Computed values

At the LDA level, F substituting for O in cubic BaSnO3 in Pm-3m (1 in 24) shows a substitution energy of -0.23 eV.

At the PBE+D3(BJ) level, a Cr_{Mo} center (site 3 of 3) in Mo₃ReS₈ in Pmm2 (1 in 6) (remark: doubtful) shows a substitution energy of 0.76 eV.

According to MACE-MPA-0 (machine-learned potential), an Au_{Pd} center (site 2 of 3) in Y₃Pd₄ in R3̄ (1 in 16) has a substitution energy of 0.15 eV.

According to vdW-DF-C09, P substituting for Ge (site 4 of 4) in Si3Ge2Sn in P3m1 (1 in 12) (remark: doubtful: it includes the strain energy of another functional's geometry) has a substitution energy of 0.59 eV.

At the PBE+D3(BJ) level, a S_{Te} center in C₂As₂Te in P3̄m1 (1 in 7) (remark: doubtful) shows a substitution energy of -0.58 eV.

According to PBE, Nb substituting for Ta in LuTaO4 in P2/c (1 in 4) (remark: doubtful) has a substitution energy of 0.54 eV.

At the PW91 level, a P_{Te} center in SnGeSTe in R3m (1 in 7) (remark: doubtful: it includes the strain energy of another functional's geometry) shows a substitution energy of 0.97 eV.

At the revTPSS level, an Au_{Ni} center in C15b CaMgNi₄ (1 in 16) (remark: doubtful: it includes the strain energy of another functional's geometry) shows a substitution energy of -0.56 eV.

According to PBEsol, Zn substituting for Al in AlBN2 in P3m1 (1 in 9) has a substitution energy of 4.16 eV.

At the SevenNet-l3i5 (machine-learned potential) level, a B_{C} center (site 3 of 3) in Hf₃Nb₂C₅ in C2/m (1 in 15) shows a substitution energy of 0.53 eV.

According to PBE+D3(BJ), a Sn_{In} center in ZnInAlS₄ in R3m (1 in 4) (remark: doubtful: it includes the strain energy of another functional's geometry) has a substitution energy of 0.83 eV.

At the r2SCAN level, a Fe_{Ru} center in orthorhombic RuB₂ (1 in 8) shows a substitution energy of 0.79 eV.

At the PBE level, Al substituting for Pb (site 1 of 2) in Pb3CdSe4 in R-3m (1 in 12) (remark: doubtful: it includes the strain energy of another functional's geometry) shows a substitution energy of 0.52 eV.

At the PBEsol level, a Ni_{Zn} center (site 2 of 2) in CdZn₂O₃ in P2₁ (1 in 8) (remark: doubtful: it relaxed to a cell whose proportions differ from the given one's by over 8%) shows a substitution energy of 2.37 eV.

According to r2SCAN, a P_{S} center in ordered HgS₀.₅Te₀.₅ in R3m (1 in 7) has a substitution energy of 0.82 eV.

At the LDA level, a Te_{P} center in GaAl₂PAs₂ in Cm (1 in 6) (remark: doubtful: it includes the strain energy of another functional's geometry) shows a substitution energy of 1.36 eV.